Formula & Symmetry & Method & Result \\
\hline
TlFeSe₂ & C2/m, no. 12 & r2SCAN+rVV10 & electron density-of-states effective mass 4.1 m₀; effective density of states in the conduction band at 300 K 2.1e+20 cm^-3; splitting between the lowest CB and the next like-spin CB 0.00 eV; hole eff. mass 1.2 m₀; m_dh* 2.2 m₀; effective density of states in the valence band at 300 K 8.1e+19 cm^-3 \\
SrCaMgSbAs & Cmc2₁, no. 36 & r2SCAN+rVV10 & electron density-of-states effective mass 0.56 m₀; effective density of states in the conduction band at 300 K 1e+19 cm^-3; gap to the next-higher conduction band 0.59 eV; hole eff. mass 0.89 m₀; m_dh* 1.3 m₀; effective density of states in the valence band at 300 K 3.7e+19 cm^-3 \\
Bi3MnO7 & Pm & r2SCAN+U & electron density-of-states effective mass 1.4 m₀; effective density of states in the conduction band at 300 K 4e+19 cm^-3; splitting between the lowest CB and the next like-spin CB 0.37 eV; hole eff. mass 12 m₀; m_dh* 12 m₀; effective density of states in the valence band at 300 K 1e+21 cm^-3 \\
LiCeSnCl₆ & P3̄1c, no. 163 & r2SCAN+U & electron density-of-states effective mass 20 m₀; effective density of states in the conduction band at 300 K 2.2e+21 cm^-3; splitting between the lowest CB and the next like-spin CB 0.00 eV; separation between E_c↑ and E_c↓ 0.76 eV; m_dh* 28 m₀; effective density of states in the valence band at 300 K 3.8e+21 cm^-3 \\
PbPu(BO₃)₂ & R3̄, no. 148 & r²SCAN & electron density-of-states effective mass 12 m₀; effective density of states in the conduction band at 300 K 1.1e+21 cm^-3; splitting between the lowest CB and the next like-spin CB 0.47 eV; separation between E_c↑ and E_c↓ 1.02 eV; hole eff. mass 7.0 m₀; m_dh* 8.0 m₀ \\
Cs₂TlSb & P2₁/m, no. 11 & r2SCAN+rVV10 & electron density-of-states effective mass 1.4 m₀; effective density of states in the conduction band at 300 K 4.3e+19 cm^-3; gap to the next-higher conduction band 0.31 eV; hole eff. mass 1.3 m₀; m_dh* 2.2 m₀; effective density of states in the valence band at 300 K 8.4e+19 cm^-3 \\
CaTi2WO8 & C2/m & r²SCAN & electron density-of-states effective mass 2.1 m₀; effective density of states in the conduction band at 300 K 7.5e+19 cm^-3; gap to the next-higher conduction band 0.17 eV; hole eff. mass 2.2 m₀; m_dh* 2.2 m₀; effective density of states in the valence band at 300 K 8e+19 cm^-3 \\
LaNpN₃ & Imma, no. 74 & r²SCAN & electron density-of-states effective mass 1.0 m₀; effective density of states in the conduction band at 300 K 2.7e+19 cm^-3; splitting between the lowest CB and the next like-spin CB 0.02 eV; hole eff. mass 0.92 m₀; m_dh* 0.98 m₀; effective density of states in the valence band at 300 K 2.4e+19 cm^-3 \\
Ni2In-type rubidium sulfide & - & r2SCAN+rVV10 & electron density-of-states effective mass 0.30 m₀; effective density of states in the conduction band at 300 K 4.2e+18 cm^-3; gap to the next-higher conduction band 1.25 eV; hole eff. mass 0.98 m₀; m_dh* 1.1 m₀; effective density of states in the valence band at 300 K 2.9e+19 cm^-3 \\
Ca₆S₅ & C2/m, no. 12 & r2SCAN+rVV10 & electron density-of-states effective mass 1.4 m₀; effective density of states in the conduction band at 300 K 4e+19 cm^-3; gap to the next-higher conduction band 0.49 eV; hole eff. mass 4.0 m₀; m_dh* 9.0 m₀; effective density of states in the valence band at 300 K 6.7e+20 cm^-3 \\
C8H14AgNO5S & P-1 & r2SCAN+rVV10 & electron density-of-states effective mass 6.5 m₀; effective density of states in the conduction band at 300 K 4.2e+20 cm^-3; gap to the next-higher conduction band 0.03 eV; hole eff. mass 2.7 m₀; m_dh* 3.8 m₀; effective density of states in the valence band at 300 K 1.8e+20 cm^-3 \\
EuGa₂Br₈ & C2/m, no. 12 & r2SCAN+rVV10 & electron density-of-states effective mass 0.28 m₀; effective density of states in the conduction band at 300 K 3.8e+18 cm^-3; splitting between the lowest CB and the next like-spin CB 0.68 eV; separation between E_c↑ and E_c↓ 0.10 eV; m_dh* 34 m₀; effective density of states in the valence band at 300 K 5e+21 cm^-3 \\
Li₃SbSe₄ & I4̄2m, no. 121 & r2SCAN+rVV10 & electron density-of-states effective mass 1.3 m₀; effective density of states in the conduction band at 300 K 3.6e+19 cm^-3; gap to the next-higher conduction band 1.09 eV; hole eff. mass 1.2 m₀; m_dh* 2.7 m₀; effective density of states in the valence band at 300 K 1.1e+20 cm^-3 \\
Sr₂ZnF₆ & Cmce, no. 64 & r²SCAN & electron density-of-states effective mass 0.64 m₀; effective density of states in the conduction band at 300 K 1.3e+19 cm^-3; gap to the next-higher conduction band 2.98 eV; hole eff. mass 6.2 m₀; m_dh* 11 m₀; effective density of states in the valence band at 300 K 9.7e+20 cm^-3 \\
Cd2(PO4)(OH) & P-1 & r²SCAN & electron density-of-states effective mass 0.42 m₀; effective density of states in the conduction band at 300 K 6.9e+18 cm^-3; gap to the next-higher conduction band 2.85 eV; hole eff. mass 3.7 m₀; m_dh* 5.5 m₀; effective density of states in the valence band at 300 K 3.3e+20 cm^-3 \\
C₁₄H₁₄ClN & P1̄, no. 2 & r2SCAN+rVV10 & electron density-of-states effective mass 4.5 m₀; effective density of states in the conduction band at 300 K 2.4e+20 cm^-3; gap to the next-higher conduction band 0.24 eV; hole eff. mass 5.4 m₀; m_dh* 7.0 m₀; effective density of states in the valence band at 300 K 4.7e+20 cm^-3 \\
Li2NpO4 & Pnma & r²SCAN & electron density-of-states effective mass 6.3 m₀; effective density of states in the conduction band at 300 K 4e+20 cm^-3; splitting between the lowest CB and the next like-spin CB 0.00 eV; m_dh* 42 m₀; effective density of states in the valence band at 300 K 6.9e+21 cm^-3; splitting between the top valence band and the next same-spin band 0.00 eV \\
ordered Mg₀.₅Zn₀.₅S & Pna2₁, no. 33 & r²SCAN & electron density-of-states effective mass 0.25 m₀; effective density of states in the conduction band at 300 K 3.1e+18 cm^-3; gap to the next-higher conduction band 0.86 eV; hole eff. mass 1.6 m₀; m_dh* 3.1 m₀; effective density of states in the valence band at 300 K 1.3e+20 cm^-3 \\
Ba5Os3O15Cl & P63cm & r²SCAN & electron density-of-states effective mass 13 m₀; effective density of states in the conduction band at 300 K 1.2e+21 cm^-3; splitting between the lowest CB and the next like-spin CB 0.00 eV; separation between E_c↑ and E_c↓ 0.03 eV; hole eff. mass 35 m₀; m_dh* 13 m₀ \\
C8H12Cl3N5Os & C2/c & r2SCAN+rVV10 & electron density-of-states effective mass 10 m₀; effective density of states in the conduction band at 300 K 8.2e+20 cm^-3; gap to the next-higher conduction band 0.00 eV; hole eff. mass 14 m₀; m_dh* 11 m₀; effective density of states in the valence band at 300 K 8.8e+20 cm^-3 \\
Ca₃HfSi₂O₉ & P2₁/c, no. 14 & r²SCAN & electron density-of-states effective mass 0.65 m₀; effective density of states in the conduction band at 300 K 1.3e+19 cm^-3; gap to the next-higher conduction band 0.36 eV; hole eff. mass 5.5 m₀; m_dh* 6.7 m₀; effective density of states in the valence band at 300 K 4.4e+20 cm^-3 \\
Cs2TiBr4 & I4/mmm & r2SCAN+U+rVV10 & electron density-of-states effective mass 3.6 m₀; effective density of states in the conduction band at 300 K 1.7e+20 cm^-3; splitting between the lowest CB and the next like-spin CB 0.71 eV; hole eff. mass 6.2 m₀; m_dh* 7.0 m₀; effective density of states in the valence band at 300 K 4.7e+20 cm^-3 \\
CaRuF6 & R-3 & r²SCAN & electron density-of-states effective mass 14 m₀; effective density of states in the conduction band at 300 K 1.3e+21 cm^-3; splitting between the lowest CB and the next like-spin CB 0.00 eV; separation between E_c↑ and E_c↓ 1.81 eV; hole eff. mass 14 m₀; m_dh* 8.1 m₀ \\
Na₂NiAlF₇ weberite & - & r2SCAN+U & electron density-of-states effective mass 34 m₀; effective density of states in the conduction band at 300 K 4.9e+21 cm^-3; splitting between the lowest CB and the next like-spin CB 0.05 eV; hole eff. mass 5.4 m₀; m_dh* 10 m₀; effective density of states in the valence band at 300 K 8.3e+20 cm^-3 \\